Calculated properties

crystal, symmetry, case, theory, remark, result
hafnium rhenium sulfide (Hf3ReS8), No. 187, under 1.5 GPa pressure, PBE+D3(BJ), doubtful, density of states N(E) averaged over approximately EF ± 0.4 eV 0.291 states/eV per atom
MoWSSe3, No. 31, (010) plane strained biaxially by +0.5%, PBE+D3(BJ), -, orientationally averaged effective hole mass (harmonic average) 0.798 m₀; strain energy per atom 0.598 meV/atom; mean in-plane stress (negative in compression) 1.188 GPa
ZnPb2S2Se, No. 8, -, GGA-PBE, doubtful: the cell's symmetry or starting geometry may have kept it from a lower structure, orientationally averaged effective hole mass (harmonic average) 0.440 m₀
barium calcium hafnium oxide (BaCaHf2O6), No. 99, ordered P4mm structure with 67% unlike-atom pairs, DFT-LDA, -, ΔHf -3.6 eV/atom